Calculated properties

r²SCAN+rVV10 predicts that TlRb3AsTe4 (space group No. 143) has an atomic volume of 40 A^3/atom.